Calculated properties

CCSD(T)//ωB97X-D3(BJ) gives the gas-phase dissociative electron attachment e⁻ + C2H5Cl → CH2Cl⁻ + CH3 (parent molecule: chloroethane) (remark: not checked against measurements) a thermodynamic threshold energy at 0 K of 3.10 eV.